Calculated properties

LDA predicts that PtHgTl (P-62m, hexagonal) has a density of 16.55 g/cm³, an energy above competing phases of 116 meV/atom and a states at Fermi level of 0.45 per eV per atom.
r²SCAN predicts that Cu2S (P3121, trigonal) (non-spin-polarized) has a density of 6.10 g/cm³ and a cohesive energy of 3.68 eV/atom. In experiments on Cu2S (chalcocite, P21/c), the density is 5.8 g/cm³ (specific gravity). In experiments on Cu2S (phase not stated), the cohesive energy is 3.55 eV per atom (heats of formation).